DFT results

Crystal, System, Theory, Remark, Reaction enthalpy at 298 K [eV]
the reaction Ru(CH2CHCHCH2)(PhEt)(g) + 12 (CH3)2NNH2(g) → Ru(s) + 12 CH3NCH2(g) + 12 HCN(g) + 20 H2(g), PhEt: ethylbenzene, ωB97M(2) with measured sublimation enthalpies, the same calculation in ωB97M-V missed its lab check, 15.74
reaction 1/2 [RhCl3]2(g) + 3 SiH2Cl2(g) → Rh(s) + 3 SiHCl3(g) + 3/2 H2(g), -, ωB97M(2) with measured sublimation enthalpies, the same calculation in ωB97M-V missed its lab check, -4.74
the reaction MoCp(CO)2(NO)(g) + 3/2 O2(g) → Mo(s) + HCN(g) + 6 CO(g) + 2 H2(g), -, ωB97M-V with measured sublimation enthalpies, this method missed its lab check, -3.75
reaction IrCl(CO)3(g) + 1/2 Zn(C2H5)2(g) → Ir(s) + 1/2 ZnCl2(g) + 1/2 C2H4(g) + 1/2 C2H6(g) + 3 CO(g), -, ωB97M(2) with measured sublimation enthalpies, the same calculation in ωB97M-V missed its lab check, 1.02